| Crystal | System | Method | Remark | Result |
|---|---|---|---|---|
| N-for-O substitution in amorphous Ga-Zn oxide with 1 Ga to every 1 Zn | Fermi level at the conduction band minimum, against ½N2 and ½O2 | r²SCAN | a learned potential made the glass; not checked against measurements, and a related check on crystals missed; a single hole may be bound too weakly | std. dev. of formation energy over sites, q = 0 0.16 eV |
| substitutional hydrogen on an oxygen site, H_O, in amorphous indium gallium tin oxide (In:Ga:Sn = 1:1:1) | Fermi level at the conduction band minimum, against ½O2 and ½H2 | DD-PBE0 | a learned potential made the glass; not checked against measurements; some of its traps are shallow in r2SCAN, and may ionise in a larger cell; at some sites another trap is over 1 eV lower | std. dev. of formation energy over sites, q = -1 0.55 eV |
| Cl-for-O substitution in amorphous In-Ga oxide with 1 In to every 2 Ga | Fermi level at the conduction band minimum, against ½Cl2 and ½O2 | HISS | a learned potential made the glass; not checked against measurements | std. dev. of formation energy over sites, q = +1 0.69 eV |
| substitutional hydrogen on an oxygen site, H_O, in amorphous aluminum tin zinc oxide (Al:Sn:Zn = 1:2:4) | Fermi level at the conduction band minimum, against ½O2 and ½H2 | HISS | a learned potential made the glass; not checked against measurements; some of its traps are shallow in r2SCAN, and may ionise in a larger cell; at some sites another trap is over 1 eV lower | std. dev. of formation energy over sites, q = -1 0.65 eV |